- Sc3InS in Pnma, (201) surface: RPBE (remark: on the In side of (201), next to Sc) barrier to splitting adsorbed H2 in RPBE 0.10 eV, transition-state energy for splitting H2 in RPBE -0.11 eV, energy of H2's fragments side by side in RPBE -1.33 eV
- VMo4Si3 in I4/mcm, No. 140, (110) slab: RPBE (remark: on (110), nearest to Mo) barrier to splitting adsorbed H2 in RPBE 0.17 eV, transition-state energy for splitting H2 in RPBE -0.13 eV